α-SnS by r2SCAN+rVV10 → vibrational free energy (50 K) 27 meV/atom, vibrational free energy (100 K) 21 meV/atom, vibrational free energy (200 K) -2 meV/atom, vibrational free energy (298 K) -37 meV/atom, vibrational free energy (600 K) -185 meV/atom, vibrational free energy (1000 K) -442 meV/atom
MnAuO3 (space group P2_1/m) by r2SCAN+U → vibrational free energy (50 K) 69 meV/atom, vibrational free energy (100 K) 67 meV/atom, vibrational free energy (200 K) 58 meV/atom, vibrational free energy (298 K) 41 meV/atom, vibrational free energy (600 K) -45 meV/atom, vibrational free energy (1000 K) -214 meV/atom
ZrSe2 (space group P63mc) by r2SCAN+rVV10 → vibrational free energy (50 K) 27 meV/atom, vibrational free energy (100 K) 22 meV/atom, vibrational free energy (200 K) 1 meV/atom, vibrational free energy (298 K) -31 meV/atom, vibrational free energy (600 K) -174 meV/atom, vibrational free energy (1000 K) -423 meV/atom
Tl2HgSnSe4 (space group I-42m) by r2SCAN+rVV10 → vibrational free energy (50 K) 15 meV/atom, vibrational free energy (100 K) 4 meV/atom, vibrational free energy (200 K) -32 meV/atom, vibrational free energy (298 K) -79 meV/atom, vibrational free energy (600 K) -269 meV/atom, vibrational free energy (1000 K) -581 meV/atom
La2TeS2 (space group Immm) by r2SCAN+rVV10 → vibrational free energy (50 K) 26 meV/atom, vibrational free energy (100 K) 20 meV/atom, vibrational free energy (200 K) -5 meV/atom, vibrational free energy (298 K) -40 meV/atom, vibrational free energy (600 K) -193 meV/atom, vibrational free energy (1000 K) -454 meV/atom
Ca5SnTe6 (space group C2/m) by r2SCAN+rVV10 → vibrational free energy (50 K) 21 meV/atom, vibrational free energy (100 K) 14 meV/atom, vibrational free energy (200 K) -12 meV/atom, vibrational free energy (298 K) -50 meV/atom, vibrational free energy (600 K) -211 meV/atom, vibrational free energy (1000 K) -485 meV/atom
ZnBeS2 (space group Pna2_1) by r²SCAN → vibrational free energy (50 K) 56 meV/atom, vibrational free energy (100 K) 55 meV/atom, vibrational free energy (200 K) 44 meV/atom, vibrational free energy (298 K) 26 meV/atom, vibrational free energy (600 K) -70 meV/atom, vibrational free energy (1000 K) -253 meV/atom
rutile MgF2 (space group P4_2/mnm) by r²SCAN → vibrational free energy (50 K) 61 meV/atom, vibrational free energy (100 K) 60 meV/atom, vibrational free energy (200 K) 52 meV/atom, vibrational free energy (298 K) 37 meV/atom, vibrational free energy (600 K) -48 meV/atom, vibrational free energy (1000 K) -217 meV/atom
Rb3Cu2Cl7 (space group Ccce) by r2SCAN+rVV10 → vibrational free energy (50 K) 24 meV/atom, vibrational free energy (100 K) 18 meV/atom, vibrational free energy (200 K) -8 meV/atom, vibrational free energy (298 K) -44 meV/atom, vibrational free energy (600 K) -200 meV/atom, vibrational free energy (1000 K) -467 meV/atom
orthorhombic HoFeO3 by r2SCAN+U → vibrational free energy (50 K) 61 meV/atom, vibrational free energy (100 K) 60 meV/atom, vibrational free energy (200 K) 50 meV/atom, vibrational free energy (298 K) 33 meV/atom, vibrational free energy (600 K) -56 meV/atom, vibrational free energy (1000 K) -231 meV/atom
C12H16AgBF4N4O2 (space group P-4) by r2SCAN+rVV10 → vibrational free energy (50 K) 196 meV/atom, vibrational free energy (100 K) 194 meV/atom, vibrational free energy (200 K) 186 meV/atom, vibrational free energy (298 K) 173 meV/atom, vibrational free energy (600 K) 114 meV/atom, vibrational free energy (1000 K) -3 meV/atom
AuPS2 (space group Pm) by r2SCAN+rVV10 → vibrational free energy (50 K) 44 meV/atom, vibrational free energy (100 K) 39 meV/atom, vibrational free energy (200 K) 21 meV/atom, vibrational free energy (298 K) -7 meV/atom, vibrational free energy (600 K) -132 meV/atom, vibrational free energy (1000 K) -355 meV/atom